{"compound": "Li2BaTiSe4", "space_group": "I-42m", "method": "r²SCAN+rVV10", "calculated least direct gap [eV]": 1.87}
{"compound": "TiRhAu4", "space_group": "Cm", "method": "DFT (r2SCAN)", "shear modulus [GPa]": 39.9, "Young's modulus [GPa]": 110, "Poisson ratio": 0.37, "density [g/cm³]": 15.5, "hydrostatic bulk modulus [GPa]": 145, "universal anisotropy index": 1.1}
{"compound": "Sr4AuBi2Sb2", "space_group": "C2/m", "method": "r²SCAN+rVV10", "calculated band gap [eV]": 0.00}
{"compound": "MgAm2VO6", "space_group": "C2/m", "method": "r²SCAN+U", "electrons per atom (filled shells, Am 6d)": 1.2, "band centre from the valence band top (filled shells, Am 6d) [eV]": -4.64, "electrons per atom (filled shells, Am 5f)": 6.2, "band centre from the valence band top (filled shells, Am 5f) [eV]": -0.96, "electrons per atom (filled shells, V 3d)": 2.9, "band centre from the valence band top (filled shells, V 3d) [eV]": -4.06}
{"compound": "TiTaW6", "space_group": "P4/mmm", "method": "DFT (r2SCAN)", "energy of formation [eV per atom]": -0.07}
{"compound": "CrTeSe4", "space_group": "P2/m", "method": "r²SCAN+rVV10", "resistivity times mean free path along worst axis [×10⁻¹⁶ Ω m²]": 86.9, "spin polarisation of current [%]": 19}
{"compound": "ZrAuSb2", "space_group": "Amm2", "method": "DFT (r2SCAN)", "plasma frequency [eV]": 5.63, "rms Fermi velocity [×10⁵ m/s]": 6.82, "resistivity times mean free path [×10⁻¹⁶ Ω m²]": 11.6, "lowest plasma frequency [eV]": 5.25, "highest plasma frequency [eV]": 6.11, "resistivity times mean free path along best axis [×10⁻¹⁶ Ω m²]": 9.33}
{"compound": "K2LiPuCl6", "space_group": "P21/c", "method": "r²SCAN+U", "electrons per atom (filled shells, K 3p)": 6.0, "band centre from the valence band top (filled shells, K 3p) [eV]": -12.81, "electrons per atom (filled shells, Pu 6d)": 1.8, "electrons per atom (filled shells, Pu 5f)": 5.2, "band centre from the valence band top (filled shells, Pu 5f) [eV]": -0.54, "electrons per atom (filled shells, Cl 3p)": 5.6}
{"compound": "LiAlOS", "space_group": "Pmc21", "method": "DFT (r2SCAN)", "hole mass (along c) [m_e]": 0.85, "hole mass (along a) [m_e]": 1.3, "hole mass (along b) [m_e]": 1.8}
{"compound": "Hf3Ti3NiSb2", "space_group": "P-62m", "method": "DFT (r2SCAN)", "states at Fermi level with spin-orbit coupling [per eV per atom]": 0.66}
{"compound": "Sr8CuN2", "space_group": "C2/m", "method": "r²SCAN+rVV10", "elastic constant (C11) [GPa]": 18.3, "elastic constant (C12) [GPa]": 13.2, "elastic constant (C13) [GPa]": 7.0, "elastic constant (C22) [GPa]": 13.7, "elastic constant (C23) [GPa]": 9.5, "elastic constant (C33) [GPa]": 16.3}
{"compound": "Ti2At3Cl3", "space_group": "P-62m", "method": "r²SCAN+rVV10", "volume [Å³ per atom]": 33.8}